Calculated properties

Q: What does TPSS give for a neutral vacant Al site (next to 6 Al and 6 Ti) in r-TiAl₂ (24 atoms per supercell)?
A: The near-Fermi-level density of states (DOS, window half-width ≈ 0.4 eV) is 0.520 states/eV per atom.

Q: What does r2SCAN meta-GGA give for a (112̄0)-oriented surface of hexagonal ZrNb₃N₄ (P6̄m2, #187) (t_film = 7.5 Å)?
A: The computed E_gap is 0.0 eV.

Q: What does r2SCAN meta-GGA give for a (100)-oriented surface of monoclinic CoVS₃ (P2₁/m, #11) (t_film = 5.8 Å)?
A: The mean nearest-neighbor separation is 2.212 angstrom, the slab thickness between the outermost nuclei is 5.505 angstrom and the smallest interatomic separation is 2.117 angstrom.

Q: What does HSE06 hybrid DFT give for monoclinic ordered CsRhSe₀.₅S₁.₅ (Cm, #8)?
A: The average distance between Se and its 3 nearest neighbours is 2.500 angstrom and the average distance between S and its 3 nearest neighbours is 2.430 angstrom.

Task: estimate the r2SCAN+D3(BJ) result for monoclinic ordered GaSe₀.₇₅S₀.₂₅ (Cm, #8).
Answer: atomic volume 24 Å^3/atom

Task: estimate the SOGGA result for a Pd-for-Au substitution in tetragonal MnAuZn₆ (P4/mmm, #123) (sublattice concentration 1/4).
Answer: near-Fermi-level density of states (DOS, window half-width ≈ 0.4 eV) 0.342 states/eV per atom, spin polarisation near the Fermi level -20.79 %, total spin magnetic moment of the cell 12.94 μB and largest on-site spin moment 3.142 μB

Q: What does DFT-LDA give for a neutral Cl vacancy (site 1 of 2) in Na2LiTlCl6 (R3) (40-atom cell)?
A: The total spin magnetic moment of the cell is 1 μB and the largest on-site spin moment is 0.302 μB.

Task: estimate the HSE06 hybrid DFT result for orthorhombic Pb₃ZnSSe₃ (Amm2, #38).
Answer: effective mass of electrons 0.24 m_e

Q: What does r2SCAN meta-GGA give for a Se-for-S substitution in hexagonal Zr₃N₂S (P6₃/mmc, #194) (sublattice concentration 1/6)?
A: The substitution energy is 1.0 eV.

Q: What does r2SCAN meta-GGA give for the (10-11) surface of NiSn (P6/mmm) (8.3 Å film)?
A: The mean nearest-neighbor separation is 2.504 angstrom, the slab thickness between the outermost nuclei is 8.383 angstrom and the smallest interatomic separation is 2.455 angstrom.

Task: estimate the DFT-LDA result for a neutral vacant O site (next to 2 Fe and 1 Sc) in orthorhombic ScBiFe₂O₆ (Amm2, #38) (30 atoms per supercell) (remark: not the ground state; doubtful).
Answer: computed widest band gap in the vicinity of the Fermi level 0.300 eV

Task: estimate the r2SCAN meta-GGA result for a neutral vacant Al site (site 1 of 2) in monoclinic In₃GaAl₂P₆ (Cm, #8) (pure-element reservoirs, 36-atom supercell).
Answer: formation enthalpy 4.4 eV

Task: estimate the MGGAC result for EuCd11 (I41/amd).
Answer: near-Fermi-level density of states (DOS, window half-width ≈ 0.4 eV) 0.536 states/eV per atom, spin polarisation near the Fermi level 58.77 % and largest on-site spin moment 6.610 μB

Task: estimate the DFT (PBEsol) result for orthorhombic In₂AlAsSb₂ (F222, #22).
Answer: near-Fermi-level density of states (DOS, window half-width ≈ 0.4 eV) 0.407 states/eV per atom

Q: What does PET-OMat-S (machine-learned potential) give for the (11-20) surface of Ir3Si2 (P-3m1) (7.9 Å film)?
A: The surface energy σ is 2.1 J/m2.

Q: What does DD-r2SCANH give for LaSc2BiO6 (Pmm2)?
A: The computed widest band gap in the vicinity of the Fermi level is 5.220 eV and the computed energy separation between the highest filled and lowest empty states is 5.220 eV.

Task: estimate the DFT (PBEsol) result for orthorhombic La₂OSe₂ (Cmc2₁, #36) (remark: doubtful).
Answer: hole eff. mass (directional harmonic avg.) 0.883 m_e

Q: What does MACE-MPA-0 (machine-learned potential) give for a (100)-oriented surface of tetragonal Sc₂AgGa₂ (P4/mbm, #127) (t_film = 6.7 Å)?
A: The surface energy σ is 1.4 J/m2.

Task: estimate the r2SCAN meta-GGA result for MoCrAsP3 (Cm).
Answer: average distance between As and its 6 nearest neighbours 2.477 angstrom and average distance between P and its 6 nearest neighbours 2.513 angstrom

Task: estimate the PET-OMAD-S (machine-learned potential) result for hexagonal Y₂Pt₃Al (P6₃/mmc, #194).
Answer: elastic stiffness c44 40.10 GPa and ν_H 0.311

Q: What does DFT (PBEsol) give for a (001)-oriented slab of Ir₂Ni (parent-cubic {110} orientation, thickness of about 12 Å, with replacement of the outermost iridium by copper)?
A: The mean nearest-neighbor separation is 2.522 angstrom, the vertical distance between the top and bottom atoms is 10.08 angstrom and the d_NN between a substituted site and the rest of the film is 2.455 angstrom.

Q: What does HSE12s give for a neutral vacant Ta site in cubic TaRu₃B (Pm3̄m, #221) (35 atoms per supercell)?
A: The near-Fermi-level density of states (DOS, window half-width ≈ 0.4 eV) is 0.292 states/eV per atom.

Task: estimate the DFT (PBEsol) result for the (110) surface of DyCd (Pm-3m) (10.5 Å film).
Answer: surface energy σ 0.8 J/m2

Task: estimate the r2SCAN meta-GGA result for a neutral vacant O site (2-fold site) in tetragonal ordered Ba₀.₅Ca₀.₅TaO₃ (P4/mmm, #123) (30 atoms per supercell).
Answer: mean outward NN displacement Δr around the defect -0.581 angstrom and maximum change in position of a host atom 0.581 angstrom

Task: estimate the DFT (PBEsol) result for a neutral Mg-on-Ag antisite (8-fold site) in Mg3Ag4Al (R-3m) (32-atom cell, from the pure elements).
Answer: formation enthalpy 0.7 eV

Q: What does HSE06 hybrid DFT give for an As-for-N substitution (next to 3 In and 1 Sc) in trigonal Sc₂In₃AlN₆ (P31m, #157) (sublattice concentration 1/18)?
A: The computed widest band gap in the vicinity of the Fermi level is 1.831 eV and the computed energy separation between the highest filled and lowest empty states is 1.831 eV.

Task: estimate the HSE06 hybrid DFT result for a (100)-oriented surface of tetragonal NiAl₂ (I4/mmm, #139) (t_film = 6.0 Å).
Answer: E_vac − E_F 4.4 eV

Task: estimate the PET-OMat-S (machine-learned potential) result for orthorhombic Hf₄Cu₄Ge₂Si₂Bi₃Sb (Fmm2, #42).
Answer: enthalpy of formation -0.1 eV per atom

Q: What does M11 give for an In-for-Ge substitution in monoclinic Ba₂GeP₂ (P2₁/c, #14) (sublattice concentration 1/8)?
A: The total spin magnetic moment of the cell is 1 μB and the largest on-site spin moment is 0.148 μB.

Q: What does HSE06 hybrid DFT give for a neutral interstitial B atom in monoclinic PtNi₅GeSi₅ (Pm, #6) (pure-element reservoirs, 24-atom supercell) (remark: doubtful: it includes the strain energy of another functional's geometry)?
A: The formation enthalpy is 2.6 eV.

Task: estimate the rev-vdW-DF2 result for a Bi-for-Te substitution (site 1 of 2) in trigonal NbW₃Se₆Te₂ (P3m1, #156) (sublattice concentration 1/6) (remark: doubtful: the average over energy may be far from the value at the Fermi level itself, and can even change the other way).
Answer: near-Fermi-level density of states (DOS, window half-width ≈ 0.4 eV) 0.418 states/eV per atom

Task: estimate the HISS result for a (100)-oriented surface of monoclinic Pt₇Ag₄ (C2/m, #12) (t_film = 8.9 Å).
Answer: E_vac − E_F 4.6 eV